DFT results

Calculations on tetragonal PdAu2Zn intermetallic (#99) with DFT (r2SCAN) yield a DOS within ~0.2 eV of EF of 0.284 states/eV per atom, an average electron speed at the Fermi level of 9.855 10⁵ m/s, an unscreened plasma energy averaged over polarisation directions of 7.311 eV, an ωp (basal plane) of 7.051 eV, a Drude ħω_p (c-axis component) of 7.807 eV and a bulk resistivity × MFP, directional mean of 10.28 10⁻¹⁶ Ω m².
With DFT (LDA), we obtain for trigonal Zr3S4Te2 (#164) (6 GPa) a DOS within ~0.2 eV of EF of 0.289 states/eV per atom.
Calculations on L21 ZrPd2In with MS2 yield a DOS within ~0.2 eV of EF of 0.659 states/eV per atom and an average electron speed at the Fermi level of 4.034 10⁵ m/s.
With optB88-vdW, we obtain for tetragonal YSi2 a DOS within ~0.2 eV of EF of 0.368 states/eV per atom.
Calculations on NiAs-type PdTe (uniaxial [1-100] strain of -1.2%) with v2-sregTM yield a DOS within ~0.2 eV of EF of 0.528 states/eV per atom and an average electron speed at the Fermi level of 5.579 10⁵ m/s.
With optB88-vdW+U, we obtain for cubic Sr6AlFeO2 (strontium aluminum iron oxide) (#225) (-1.5% [111] uniaxial strain, lateral dimensions fixed) a DOS within ~0.2 eV of EF of 1.208 states/eV per atom, a spin polarisation of the electronic states near the Fermi level of -62.11 % and a max. atomic spin moment ms of 3.547 μ_B.
With MS-PBEl, we obtain for trigonal Cu3Ir4Pb2 intermetallic (#164) a DOS within ~0.2 eV of EF of 0.544 states/eV per atom.
Calculations on tetragonal CaNiRuSi2 (calcium nickel ruthenium silicide) (#119) (constrained to the CaPdRuSi2 lattice) with rSCAN yield a DOS within ~0.2 eV of EF of 0.454 states/eV per atom.
With DFT (r2SCAN), we obtain for FeTaF6 (Fm-3m) (+2% uniaxial strain along [001]) a DOS within ~0.2 eV of EF of 0.639 states/eV per atom, a spin polarisation of the electronic states near the Fermi level of -100 %, a max. atomic spin moment ms of 3.411 μ_B, an energy difference ΔE with respect to the unstrained lattice of -2.796 meV per atom and an applied uniaxial stress (σ > 0 for tension) of 1.731 GPa.
With DFT (r2SCAN), we obtain for SrPdAs (P63/mmc) a DOS within ~0.2 eV of EF of 0.646 states/eV per atom, an unscreened plasma energy averaged over polarisation directions of 4.670 eV, an ωp (basal plane) of 5.663 eV, a Drude ħω_p (c-axis component) of 1.136 eV, a bulk resistivity × MFP, directional mean of 16.28 10⁻¹⁶ Ω m² and a resistivity–mean free path product in the basal plane of 11.69 10⁻¹⁶ Ω m².
With TPSS, we obtain for Ba3GaO (Pm-3m) a DOS within ~0.2 eV of EF of 0.976 states/eV per atom.
With DFT (LDA), we obtain for hexagonal IrB (iridium boride) (#194) a DOS within ~0.2 eV of EF of 0.140 states/eV per atom.
With DFT (r2SCAN), we obtain for A15 Nb3Au (-1.5% equibiaxial strain in (111)) a DOS within ~0.2 eV of EF of 1.348 states/eV per atom, an energy difference ΔE with respect to the unstrained lattice of 4.528 meV per atom and a half-trace of the in-plane stress tensor (compression negative) of -3.111 GPa.
Calculations on MnGaSi (I4/mmm) with HISS yield a DOS within ~0.2 eV of EF of 0.164 states/eV per atom, a Hill-averaged shear modulus GH of 101.8 GPa, a VRH Young's modulus of 253.5 GPa, a c11 of 316.4 GPa, a c12 of 103.8 GPa and a c13 of 77.30 GPa.
Calculations on β-Nb2N (P-31m) with BLYP yield a DOS within ~0.2 eV of EF of 0.408 states/eV per atom.
With DFT (r2SCAN), we obtain for LuNi4Sn (Cmmm) a DOS within ~0.2 eV of EF of 0.726 states/eV per atom.